Simulation summary

Be4TeS3 (Pmn21, orthorhombic) by HSE06 with spin-orbit coupling where it matters, at 300 K => hole density-of-states effective mass (HSE06) 0.72 m0
BaMgSbCl (R-3m, rhombohedral) by HSE06 with spin-orbit coupling where it matters, at 300 K => hole density-of-states effective mass (HSE06) 1.08 m0
Ge4Se3S (Pmn21, orthorhombic) by HSE06 with spin-orbit coupling where it matters, at 300 K => hole density-of-states effective mass (HSE06) 1.13 m0
Mg3In2AlP3Se2S (Pmn21, orthorhombic) by HSE06 with spin-orbit coupling where it matters, at 300 K => hole density-of-states effective mass (HSE06) 0.85 m0
TlGeCl3 (P212121, orthorhombic) by HSE06 with spin-orbit coupling where it matters, at 300 K => hole density-of-states effective mass (HSE06) 1.49 m0
TmAgS2 (I41md, tetragonal) by HSE06 with spin-orbit coupling where it matters, at 300 K (remark: without spin-orbit coupling) => hole density-of-states effective mass (HSE06) 1.83 m0
ZnInGaP4H4 (I-4, tetragonal) by HSE06 with spin-orbit coupling where it matters, at 300 K => hole density-of-states effective mass (HSE06) 1.64 m0
Mg2ZnBeTe4 (Pc, monoclinic), carriers: holes by HSE06 with spin-orbit coupling where it matters, at 300 K => hole density-of-states effective mass (HSE06) 0.65 m0
B3PS3 (C2221, orthorhombic), carriers: holes by HSE06 with spin-orbit coupling where it matters, at 300 K => hole density-of-states effective mass (HSE06) 0.83 m0
CaDy2Se4 (P2/m) by HSE06 with spin-orbit coupling where it matters, at 300 K (remark: without spin-orbit coupling) => hole density-of-states effective mass (HSE06) 1.00 m0
Zn2Be2SeS3 (Pmn21, orthorhombic), carriers: holes by HSE06 with spin-orbit coupling where it matters, at 300 K => hole density-of-states effective mass (HSE06) 0.90 m0
CH3NH3TlGe2Cl5F (P1), carriers: holes by HSE06 with spin-orbit coupling where it matters, at 300 K => hole density-of-states effective mass (HSE06) 0.82 m0
CaAg2Sn2Cl8 (Pnn2, orthorhombic), carriers: holes by HSE06 with spin-orbit coupling where it matters, at 300 K => hole density-of-states effective mass (HSE06) 0.68 m0
BaAl2Te4 (I422, tetragonal) by HSE06 with spin-orbit coupling where it matters, at 300 K => hole density-of-states effective mass (HSE06) 0.68 m0
GaAl3N4 (Cmcm, orthorhombic) by HSE06 with spin-orbit coupling where it matters, at 300 K => hole density-of-states effective mass (HSE06) 2.27 m0
wurtzite beryllium selenide by HSE06 with spin-orbit coupling where it matters, at 300 K => hole density-of-states effective mass (HSE06) 0.57 m0
Ga3AlN4 (Cmc21, orthorhombic), carriers: holes by HSE06 with spin-orbit coupling where it matters, at 300 K => hole density-of-states effective mass (HSE06) 2.08 m0
Cu3Ga3Si5P8S4 (C2, monoclinic) by HSE06 with spin-orbit coupling where it matters, at 300 K => hole density-of-states effective mass (HSE06) 1.15 m0
CuAlSiTe4 (Pc, monoclinic), carriers: holes by HSE06 with spin-orbit coupling where it matters, at 300 K => hole density-of-states effective mass (HSE06) 0.43 m0
BaMgSbF (P4/nmm, tetragonal) by HSE06 with spin-orbit coupling where it matters, at 300 K => hole density-of-states effective mass (HSE06) 1.16 m0
MgBe3TeSe3 (Pmn21, orthorhombic), carriers: holes by HSE06 with spin-orbit coupling where it matters, at 300 K => hole density-of-states effective mass (HSE06) 0.80 m0
Mg6ZnAlSbTe7 (Pma2, orthorhombic), carriers: holes by HSE06 with spin-orbit coupling where it matters, at 300 K => hole density-of-states effective mass (HSE06) 0.84 m0
CdBeTe2 (P41212, tetragonal) by HSE06 with spin-orbit coupling where it matters, at 300 K => hole density-of-states effective mass (HSE06) 0.53 m0
chalcopyrite zinc silicon diphosphide by HSE06 with spin-orbit coupling where it matters, at 300 K => hole density-of-states effective mass (HSE06) 0.51 m0